First-principles data

With PBEsol0, we obtain for monoclinic Li2Al2Se3S (space group C2) (remark: doubtful: it includes the strain energy of another functional's geometry) a mixing enthalpy with respect to I-42d LiAlS2 and I-42d LiAlSe2 of 3.019 meV atom⁻¹.